Computed values

With r2SCAN+U, we obtain for BaMoOF4 (space group Pbcm) a G-modulus of 24.3 GPa, a tensile modulus of 62.7 GPa, a lateral contraction ratio ν of 0.29, a mass density of 5.17 g/cm3, an inverse volume compressibility of 42.6 GPa and a universal anisotropy index A^U of 1.4.

With r2SCAN, we obtain for CaPtAuAl2 (space group I4mm) a G-modulus of 26.6 GPa, a tensile modulus of 73.1 GPa, a lateral contraction ratio ν of 0.37, a mass density of 8.27 g/cm3, an inverse volume compressibility of 95.1 GPa and a universal anisotropy index A^U of 0.79.

With r2SCAN, we obtain for Ba2RuPtGa6 (space group R-3m) a G-modulus of 38.1 GPa, a tensile modulus of 98.4 GPa, a lateral contraction ratio ν of 0.29, a mass density of 7.37 g/cm3, an inverse volume compressibility of 78.4 GPa and a universal anisotropy index A^U of 1.3.

Calculations on Ni2Rh2GeSi (space group P4mm) with r2SCAN yield a G-modulus of 69.9 GPa, a tensile modulus of 190 GPa, a lateral contraction ratio ν of 0.36, a mass density of 9.38 g/cm3, an inverse volume compressibility of 221 GPa and a universal anisotropy index A^U of 1.2.

Calculations on V13Rh3 (space group Amm2) with r2SCAN yield a G-modulus of 81.8 GPa, a tensile modulus of 218 GPa, a lateral contraction ratio ν of 0.33, a mass density of 7.63 g/cm3, an inverse volume compressibility of 220 GPa and a universal anisotropy index A^U of 0.15.

Calculations on LaCo3O6 (space group C2/m) with r2SCAN+U yield a G-modulus of 80.8 GPa, a tensile modulus of 208 GPa, a lateral contraction ratio ν of 0.29, a mass density of 5.90 g/cm3, an inverse volume compressibility of 162 GPa and a universal anisotropy index A^U of 1.4.

Calculations on Co2RhIr2 (space group P-3m1) with r2SCAN yield a G-modulus of 159 GPa, a tensile modulus of 402 GPa, a lateral contraction ratio ν of 0.26, a mass density of 15.5 g/cm3, an inverse volume compressibility of 285 GPa and a universal anisotropy index A^U of 0.13.

Calculations on Tl2CoBr4 (space group P2_1/m) with r2SCAN+U+rVV10 yield a G-modulus of 4.8 GPa, a tensile modulus of 13.2 GPa, a lateral contraction ratio ν of 0.37, a mass density of 5.88 g/cm3, an inverse volume compressibility of 17.0 GPa and a universal anisotropy index A^U of 9.7.

Calculations on Rb2MnSiS4 (space group Fddd) with r2SCAN+rVV10 yield a G-modulus of 10.4 GPa, a tensile modulus of 26.4 GPa, a lateral contraction ratio ν of 0.27, a mass density of 2.88 g/cm3, an inverse volume compressibility of 18.7 GPa and a universal anisotropy index A^U of 0.87.

With r2SCAN, we obtain for Na2BeO2 (space group P21/c) a G-modulus of 28.0 GPa, a tensile modulus of 73.1 GPa, a lateral contraction ratio ν of 0.30, a mass density of 2.48 g/cm3, an inverse volume compressibility of 60.4 GPa and a universal anisotropy index A^U of 0.47.

Calculations on Ba7BiSe5 (space group Cmcm) with r2SCAN+rVV10 yield a G-modulus of 18.4 GPa, a tensile modulus of 46.6 GPa, a lateral contraction ratio ν of 0.27, a mass density of 5.15 g/cm3, an inverse volume compressibility of 33.5 GPa and a universal anisotropy index A^U of 0.39.

Calculations on SrCaAg2Bi2 (space group P3m1) with r2SCAN+rVV10 yield a G-modulus of 27.0 GPa, a tensile modulus of 67.8 GPa, a lateral contraction ratio ν of 0.26, a mass density of 7.67 g/cm3, an inverse volume compressibility of 43.1 GPa and a universal anisotropy index A^U of 0.41.